First-principles data

| compound | space group | method | maximum local spin moment [μ_B] |
|---|---|---|---|
| LiVSeO4 | #62 | r2SCAN | 1.910 |
| βII-trilithium vanadate | - | r2SCAN | 0.000 |